DFT results

ordered SnSSe$_{0.5}$Te$_{0.5}$ in P3m1, on the lattice of Zr2S2SeTe
functional: rVV10
wavenumber of the lowest-lying optical phonon at the Brillouin zone centre (negative if imaginary): 25.92 cm-1

AlZr$_{2}$C in R3m, on the lattice of Ti2AlC
functional: PBEsol
wavenumber of the lowest-lying optical phonon at the Brillouin zone centre (negative if imaginary): 211.3 cm-1